{"compound": "Y2Ni21B6(111) surface", "space_group": "Fm-3m, #225", "method": "r2SCAN meta-GGA", "surface energy [J/m²]": 2.08}
{"compound": "Sc2MoO6", "space_group": "P321", "system": "(01-11) surface", "method": "r²SCAN+rVV10", "surface energy [J/m²]": 1.18}
{"compound": "GeSiO4", "space_group": "I-4", "system": "(123) surface", "method": "r2SCAN meta-GGA", "remark": "may be polar", "surface energy [J/m²]": 1.73}
{"compound": "Pd7Ag6(10-11) surface", "space_group": "R-3m, #166", "method": "r2SCAN meta-GGA", "surface energy [J/m²]": 1.19}
{"compound": "Zr5Hg2In(112) surface", "space_group": "I4/mmm, #139", "method": "r2SCAN meta-GGA", "surface energy [J/m²]": 1.66}
{"compound": "Ti8NiZn3(106) surface", "space_group": "P4/mmm, #123", "system": "no spin", "method": "r2SCAN meta-GGA", "surface energy [J/m²]": 2.02}
{"compound": "InAl7N8", "space_group": "Cm", "system": "(001) surface", "method": "r2SCAN meta-GGA", "surface energy [J/m²]": 2.10}
{"compound": "Li2Cu3Ga(0001) surface", "space_group": "R-3m, #166", "method": "DFT (PBEsol)", "surface energy [J/m²]": 1.24}
{"compound": "La3LuSe6(010) surface", "space_group": "Pnnm, #58", "method": "r2SCAN meta-GGA", "surface energy [J/m²]": 0.72}
{"compound": "Li3LaPt2", "space_group": "P6/mmm", "system": "(10-10) surface", "method": "r2SCAN meta-GGA", "surface energy [J/m²]": 0.88}
{"compound": "Ni2AuAl", "space_group": "P4/mmm", "system": "(111) surface, no spin", "method": "r2SCAN meta-GGA", "surface energy [J/m²]": 1.72}
{"compound": "LaSc11Al12N24", "space_group": "Pm", "system": "(10-1) surface", "method": "r2SCAN meta-GGA", "surface energy [J/m²]": 1.74}
{"compound": "ScPt2In7(102) surface", "space_group": "I4/mmm, #139", "method": "r2SCAN meta-GGA", "surface energy [J/m²]": 0.90}
{"compound": "ZrNbN(111) surface", "space_group": "P4/nmm, #129", "method": "r2SCAN meta-GGA", "surface energy [J/m²]": 2.30}
{"compound": "PdCu6", "space_group": "R-3m", "system": "(10-17) surface", "method": "r2SCAN meta-GGA", "surface energy [J/m²]": 1.57}
{"compound": "strontium zirconium selenide(100) surface", "space_group": "Pnma, #62", "method": "r2SCAN meta-GGA", "surface energy [J/m²]": 0.44}
{"compound": "CdBe4Te5(132) surface", "space_group": "I-4, #82", "method": "r2SCAN meta-GGA", "surface energy [J/m²]": 0.38}
{"compound": "Hf3Pb(112) surface", "space_group": "I4/mmm, #139", "method": "r2SCAN meta-GGA", "surface energy [J/m²]": 1.42}
{"compound": "Sr2GaN", "space_group": "Pnma", "system": "(010) surface", "method": "r2SCAN meta-GGA", "surface energy [J/m²]": 0.61}
{"compound": "beta-boron trioxide(010) surface", "method": "r2SCAN meta-GGA", "surface energy [J/m²]": 0.63, "experiment": "B2O3 (phase not stated): mean surface energy = 0.096 J/m² (solid)"}
{"compound": "LaCoSb2", "space_group": "P4/nmm", "system": "(101) surface", "method": "r2SCAN meta-GGA", "surface energy [J/m²]": 0.79}
{"compound": "Ag3Ge5P6(211) surface", "space_group": "I-43m, #217", "method": "r2SCAN meta-GGA", "remark": "may be polar", "surface energy [J/m²]": 0.89}
{"compound": "lithium lead iodide(001) surface", "space_group": "P21/m, #11", "method": "r²SCAN+rVV10", "surface energy [J/m²]": 0.10}
{"compound": "Sm2Rh3Zn(11-26) surface", "space_group": "R-3m, #166", "method": "r2SCAN meta-GGA", "surface energy [J/m²]": 1.60}
{"compound": "niobium phosphide(114) surface", "space_group": "I41md, #109", "method": "DFT (PBEsol)", "surface energy [J/m²]": 2.66}
{"compound": "ThB12", "space_group": "Fm-3m", "system": "(331) surface", "method": "r²SCAN+rVV10", "surface energy [J/m²]": 3.09}
{"compound": "CsK(ClO4)2(10-17) surface", "space_group": "R-3m, #166", "method": "r2SCAN meta-GGA", "surface energy [J/m²]": 0.16}
{"compound": "HfTa2C(041) surface", "space_group": "Cmmm, #65", "method": "r²SCAN+rVV10", "surface energy [J/m²]": 3.12}
{"compound": "BeZnSi2As4(110) surface", "space_group": "I-4, #82", "method": "r2SCAN meta-GGA", "surface energy [J/m²]": 0.87}
{"compound": "AgGa3(NO2)4(NO3)16(001) surface", "space_group": "P1, #1", "method": "r²SCAN+rVV10", "remark": "perhaps lowered by a distortion", "surface energy [J/m²]": 0.26}
{"compound": "Ti2CoRh(212) surface", "space_group": "P4/mmm, #123", "method": "r2SCAN meta-GGA", "surface energy [J/m²]": 2.34}
{"compound": "Th5Pb3(21-30) surface", "space_group": "P63/mcm, #193", "method": "r2SCAN meta-GGA", "surface energy [J/m²]": 1.17}